crystal; space group; case; theory; remark; result
InGaZnO₄ with an amorphous structure; -; O atom (bonded to 2 In, 1 Ga and 1 Zn at 1.88 to 2.41 Å), pristine, quenched model 6; r2SCAN with semicore states; "such values missed their lab check; a learned potential made the glass"; ¹⁷O quadrupole coupling constant (C_Q) 3.39 MHz
amorphous SiO₂ with 4.1 OH/nm²; -; benzaldehyde adsorbed, 1.45 nm² supercell; r2SCAN+rVV10; "one patch of a glass that a learned potential made; the slab has a lower form"; "shortest oxygen–hydrogen distance, from the molecule to the surface 1.70 Å; Bader charge of the adsorbate 0.08 e"
regular O atom near the a-Al₂O₃/a-In₃GaZn₂O₈ interface; -; 3.9 Å into the amorphous In3GaZn2O8 from interface 1, total charge +1, reaction: O-H → H on another O, sought towards the channel's middle; r2SCAN; "one path at one site in one model; may include a change elsewhere in the stack; not checked against measurements"; activation energy of the forward reaction 0.92 eV
dissociative ionization of gaseous Fe(PF₃)₃ to Fe(PF₃)₂⁺ + PF₃ + 2e⁻ by electron impact; -; -; r2SCAN-D4//ωB97X-D3(BJ); not checked against measurements; thermodynamic threshold energy at 0 K 8.55 eV
diamond-cubic germanium; Fd-3m; substitutional O atom; r2SCAN with HSE06 band edges; "a charge may not be stable; a further charge may be stable; this method missed its lab check"; lowest stable net charge -2 e
gas-phase encounter complex of HF and Si(OH)(OSiH₃)₃ leading to H₂O and SiF(OSiH₃)₃; -; "singlet; second reactant: a molecular model of a lone silanol; surface modeled: silica"; ωB97M-V//ωB97X-D3(BJ); not checked against measurements; ΔH_298 with respect to the isolated reactants -31.7 kJ mol⁻¹
reaction Ru(tmm)(CO)3* + O* → Ru(tmm)(CO)2* + CO2* on Ru(0001) precovered with 10.1 O per nm²; -; 1.59 nm² cell, tmm: trimethylenemethane; harmonic transition-state theory on rev-vdW-DF2; "this method missed its lab check on clean surfaces' barriers; the barrier may be far too high, as the path may not begin at the reactant's lowest pose; the barrier may be too low, as DFT didn't follow the whole path; DFT didn't follow the whole path; may be too fast, as any rise to the separated fragments isn't counted"; "log10 of the site-normalized forward rate constant in s⁻¹ at unit coverages, 200 °C -5.7; log10 of the site-normalized forward rate constant in s⁻¹ at unit coverages, 300 °C -2.4; log10 of the site-normalized forward rate constant in s⁻¹ at unit coverages, 400 °C -0.1"
hexagonal silicon carbide; P6₃mc; 4H structure, (11-20) plane under equal biaxial tensile strain, unconstrained out of plane; r2SCAN; -; "in-plane normal stress in the [0001] direction at the highest stress (tensile positive, compressive negative) 45.6 GPa; in-plane normal stress σ ⊥ [0001] at σ_max (+ for tension) 46.9 GPa; minimum Si–C distance at maximum stress among atoms that are neighbors in the unstrained crystal 1.94 Å; d_max(Si–C) at peak stress over pairs that are neighbors at zero strain 2.24 Å"
CCCC* on Al-terminated Al₃Ti(110); -; -; optB88-vdW//rev-vdW-DF2; the same calculation in rev-vdW-DF2 missed its lab check; reaction energy of formation from gaseous CH₄ and gaseous H₂ 6.70 eV
polar orthorhombic ZrO₂ (space group 29) with a cation-site Ce fraction of 6.25%; -; zero stress, single Zr₃₀Ce₂O₆₄ SQS, homogeneous polarization switching via Pbcm, O ions crossing the cation planes; HSE06 on r2SCAN+rVV10 geometries; not checked against measurements; ΔE_sw (switching barrier) 162.8 meV per formula unit
fluorinated m-HfO₂(001) with 7.6 bridging F/nm²; -; O atom (bonded to Mo, and to Hf of the surface) of intact adsorbed MoO2Cl2, θ = 0.95 nm⁻²; r2SCAN ΔSCF on r2SCAN+rVV10 geometries; "its lab check passed, but had no case like this; one of several forms of this termination; the surface is metastable, as it has a lower form; partly dissociated, with a bond stretched by over 18%"; "O 1s binding energy (referenced to the vacuum level of the adsorbate-free surface, calibrated to one measured line) 536.90 eV; O 1s core-level shift with respect to the substrate line 0.46 eV; initial-state O 1s chemical shift referenced to the substrate signal 0.71 eV; final-state component of the O 1s CLS (referenced to the substrate line) -0.25 eV"
silicon (100) surface in the 2×1 reconstruction with one chlorine atom at each end of every dimer; -; "etch step Cl2(g) → Cl (on the site's neighbour Si) + Cl (on the site's own Si), with the surface's Si-Si (the named bond) parted (the first reaction of Cl2 near the Si-Si dimer bond of (*O)(*Si)(*SiCl)SiCl; O inserted in one of its back bonds), 1.18 nm² surface cell"; r2SCAN+rVV10; -; "zero-point contribution to the activation barrier measured from the adsorbed reactant -0.02 eV; zero-point energy difference, transition state minus isolated reactants 0.00 eV; ZPE correction to E_ads (before reaction) 0.01 eV; ΔZPE of reaction, from isolated reactants to product 0.05 eV"
gaseous TeCl2⁺; -; doublet, cation of: tellurium dichloride; ωB97X-D3(BJ); -; zero-point vibrational energy 0.066 eV
elementary step BBr₃* + * → BBr₂* + Br* on Mo(321); -; -; harmonic transition-state theory on RPBE//rev-vdW-DF2; "no saddle, as the path falls straight to the products; a reactant or product has no intact minimum; further bonds break past the saddle"; log10 k_b (s⁻¹ per site, unit coverages) at 300 °C 2.6
bare W(110); -; "Mo atom (in Cl3MoO; bonded to O and 3 Cl, and to 2 W of the surface) of the adsorbed product of the step MoOCl4 → MoOCl3* + Cl*, coverage 0.88 per nm²"; r2SCAN ΔSCF on r2SCAN+rVV10 geometries; "not checked against measurements; not fully relaxed in its magnetic state; the product may have lower forms; less sure for a transition metal in a compound"; "E_B(Mo 3d5/2) + φ(adsorbate-free surface) − E_B(Mo 3d5/2 of gaseous MoOCl₄, site bonded to O and 4 Cl) -7.24 eV; initial-state part of the Mo 3d5/2 shift (relative to Mo bonded to O and 4 Cl in gaseous MoOCl4, after adding the adsorbate-free surface's work function) -3.73 eV; final-state (screening) part of the Mo 3d5/2 shift (relative to Mo bonded to O and 4 Cl in gaseous MoOCl4, after adding the adsorbate-free surface's work function) -3.51 eV"
rock-salt magnesia; -; Hf-for-Mg substitution, charge +2, atom: O with 1 Hf at 2.08 Å and 5 Mg at 2.17 Å, 2.1 Å from the defect; PBEsol ΔSCF on r2SCAN geometries; such values missed their lab check; O 1s binding energy shift with respect to the pristine bulk 1.49 eV
atomic F adsorbed on Si0.5Ge0.5(100)-(2×1), with one Cl on each dimer atom; -; coverage 0.82 per nm²; HSE06-D3//r2SCAN+rVV10; "not checked against measurements; one random arrangement of the alloy; a bond of the surface opens"; "adsorption energy (negative if bound) -3.79 eV; adsorption energy relative to ½ F₂ -3.02 eV"
hexagonal gallium(III) nitride; -; La-for-Ga substitution, neutral, defect concentration 1 × 10²⁰ cm⁻³; HSE06 (partly with r2SCAN force constants) + T-matrix and Boltzmann transport; "the same calculation in r2SCAN missed its lab check; from a small supercell, whose images affect the defect strongly"; "lattice thermal conductivity perpendicular to the c axis at 300 K 93.8 W m⁻¹ K⁻¹; lattice thermal conductivity along the c axis at 300 K 89.6 W m⁻¹ K⁻¹"
gaseous ReCl; -; name: rhenium monochloride; binary-encounter-Bethe (BEB) theory on Hartree-Fock orbitals with an ωB97M-V threshold; "not checked against measurements; its ionization threshold is unsure; Hartree-Fock's electronic state may differ from DFT's; a ground state's spin is unsure"; "electron-impact total ionization cross section (TICS) at 10 eV 0.366 Å²; electron-impact total ionization cross section (TICS) at 12 eV 0.859 Å²; electron-impact total ionization cross section (TICS) at 15 eV 2.04 Å²; electron-impact total ionization cross section (TICS) at 20 eV 4.17 Å²; electron-impact total ionization cross section (TICS) at 30 eV 6.61 Å²; electron-impact total ionization cross section (TICS) at 50 eV 8.24 Å²"
gas-phase dissociative ionization e⁻ + Hf(vinyl)Cl3 → HfCl3⁺ + C2H3 + 2 e⁻; -; -; CCSD(T)//ωB97X-D3(BJ); not checked against measurements; thermodynamic threshold energy at 0 K 11.51 eV
rearranged form of fluorinated monoclinic ZrO2(-111), with F, after adsorbing 6.0 HF per nm²; -; removal of one surface atom as H2O(g), 1.33 nm² cell; r2SCAN+rVV10; "not checked against measurements; a rebuilt layer, which a real surface needn't reach; an upper bound"; energy required for removal at the least strongly held site found, any ligands being taken from the surface 1.63 eV
antipolar orthorhombic Pbca ZrO₂ with a cerium cation fraction of 6.25%; -; polar-phase (001) in-plane lattice, ε_∥ = +1%, this phase in its lowest-energy epitaxial orientation, single quasirandom Zr₃₀Ce₂O₆₄ supercell; r2SCAN+rVV10; -; "Ce effective coordination number 6.8; average first-shell bond length of Ce 2.272 Å; Zr effective coordination number 6.8; average first-shell bond length of Zr 2.159 Å; O effective coordination number 3.4; average first-shell bond length of O 2.162 Å"
amorphous InGaZnO_x (In/Ga/Zn molar ratio 4/2/3); -; metal with a share of the trapped electrons at an O vacancy (charge 0); HSE06 on r2SCAN geometries; "such values missed their lab check, which had only other elements; a learned potential made the glass; some sites may ionize in a larger cell; some sites include a lasting rearrangement of the glass"; ¹¹⁵In C_Q magnitude (mean of the 7 sites with 5 O neighbors) 180 MHz
near-interface V_N in a SiO₂/Si₃N₄ stack; -; d = 4.6 Å from interface 1 into a-Si₃N₄, local coordination 3 × Si; HSE06; "one site in one model; this method missed its lab check; includes rebonding"; "Franck–Condon (vertical) transition level from charge 0 to -1, above E_v of a-Si₃N₄ 4.29 eV; lattice relaxation energy following the vertical 0 → -1 transition 1.24 eV; Franck–Condon (vertical) transition level from charge -1 to 0, above E_v of a-Si₃N₄ 2.10 eV; lattice relaxation energy following the vertical -1 → 0 transition 0.95 eV; ΔQ (0/-1) 10.1 amu^½ Å"